DFT results

amorphous indium zinc oxide (2:1 In:Zn) with one O replaced by N, EF = EC, relative to ½N2 and ½O2, O site with In neighbors at 2.10, 2.18, 2.26 and 2.26 Å in the pristine host by HSE06 (relaxed in HSE06) (remark: a learned potential made the glass; not checked against measurements, and a related check on crystals missed; one site in one model) -> defect formation energy, q = +1 4.67 eV, defect formation energy, q = 0 4.90 eV, defect formation energy, q = -1 4.45 eV